{"formula": "t-Te", "case": "interstitial molybdenum atom (Moᵢ)", "xc": "r²SCAN+rVV10", "remark": "this charge state isn't settled", "distance from the Mo atom to its nearest neighbour, Te (charge +1) [Å]": 2.64, "distance from the Mo atom to its nearest neighbour, Te (charge 0) [Å]": 2.65}